wurtzite AlN doped with 8.33% Cr on the cation sites, zero pressure, one Al44Cr4N48 SQS by r2SCAN+rVV10 (remark: this method missed its lab check; the cell is held, and may deform if free) → optical permittivity perpendicular to c 4.75, optical permittivity along c 5.03
wurtzite AlN with Zn on 16.7% of the cation sites and Si on 16.7% of the cation sites, (0001) film at 0% biaxial strain, one quasi-random Al32Zn8Si8N48 cell by r2SCAN (remark: the same calculation in r2SCAN+rVV10 missed its lab check) → optical permittivity perpendicular to c 4.45, optical permittivity along c 4.64
wz-Zn0.67Mg0.33O alloyed with S at an anion fraction of 4.17%, zero pressure, one Zn32Mg16O46S2 SQS by HSE06 (remark: the same calculation in r2SCAN+rVV10 missed its lab check) → optical permittivity perpendicular to c 3.43, optical permittivity along c 3.50
wurtzite Al0.67Sc0.33N doped with 12.5% La on the cation sites, zero pressure, one Al26Sc16La6N48 SQS by HSE06 (remark: the same calculation in r2SCAN+rVV10 missed its lab check) → optical permittivity perpendicular to c 5.25, optical permittivity along c 5.40
wurtzite GaN doped with 50% Er on the cation sites, zero pressure, one Ga24Er24N48 SQS by LDA (remark: the same calculation in r2SCAN+rVV10 missed its lab check) → optical permittivity perpendicular to c 6.55, optical permittivity along c 6.73
wurtzite GaN with Sc on 33.3% of the cation sites, (0001) film at -1% biaxial strain, one quasi-random Ga32Sc16N48 cell by r2SCAN (remark: the same calculation in r2SCAN+rVV10 missed its lab check) → optical permittivity perpendicular to c 5.70, optical permittivity along c 5.88
wurtzite Al0.75Sc0.25N with As on 4.17% of the anion sites, stress-free, one quasi-random Al36Sc12N46As2 cell by r2SCAN+rVV10 (remark: this method missed its lab check) → optical permittivity perpendicular to c 5.09, optical permittivity along c 5.35
wz-GaN alloyed with P at an anion fraction of 4.17%, unstrained Ga48P2N46 supercell by r2SCAN (remark: the same calculation in r2SCAN+rVV10 missed its lab check) → optical permittivity perpendicular to c 5.61, optical permittivity along c 5.84